{"compound": "O4 Si1 Ti1", "space_group": "Cmmm", "system": "Nb dopant on a Ti site (NbTi), substituted fraction x = 1/4", "method": "MACE-MPA-0 (machine-learned potential)", "substitutional energy [eV]": 1.6}
{"compound": "Al1 Cu1 Se2", "space_group": "Amm2", "system": "Si dopant on an Al site (SiAl), substituted fraction x = 1/9", "method": "rev-vdW-DF2", "substitutional energy [eV]": 1.4}
{"compound": "C1 Si3", "space_group": "P-4m2", "system": "As dopant on a Si site (AsSi) (next to 4 Si), +1.2% (001) epitaxial strain, dopant fraction 1/24", "method": "PET-OMat-S (machine-learned potential)", "substitutional energy [eV]": 0.0}
{"compound": "Al2 As5 In3", "space_group": "R3m", "system": "Hg dopant on an In site (HgIn) (site 2 of 3), substituted fraction x = 1/12", "method": "r2SCAN+rVV10", "remark": "doubtful: it includes the strain energy of another functional's geometry", "substitutional energy [eV]": 1.4}
{"compound": "Ba3Zn3P2TeO14", "space_group": "P321", "system": "As substituting for P, 1 in 4", "method": "PET-OMAD-S (machine-learned potential)", "substitutional energy [eV]": 4.5}
{"compound": "willemite-II Si3N4", "space_group": "I-43d", "system": "C substituting for N, 1 in 16", "method": "DFT-PBE", "remark": "doubtful: it includes the strain energy of another functional's geometry", "substitutional energy [eV]": 2.9}
{"compound": "Ge3Si3N8", "space_group": "Pm", "system": "Ga substituting for Ge (site 3 of 3), 1 in 6", "method": "PBE+D3", "remark": "doubtful: it includes the strain energy of another functional's geometry", "substitutional energy [eV]": 0.9}
{"compound": "B1 NbC", "system": "Mo dopant on a Nb site (MoNb), substituted fraction x = 1/16", "method": "DFT-r2SCAN", "substitutional energy [eV]": 1.5}